cubic AlLaSrSiO6 (F-43m, No. 216) | r²SCAN | first-step gravimetric water uptake from ice, relative to the starting solid: 2.4 %
tetragonal Al2SiO5 (I4_1/amd, No. 141) | r²SCAN | first-step gravimetric water uptake from ice, relative to the starting solid: 11.1 %